Calculated properties

NaSnN (space group P6_3mc, no. 186), (11-20) face, 5.0 Å film / r2SCAN / electron affinity 2.10 eV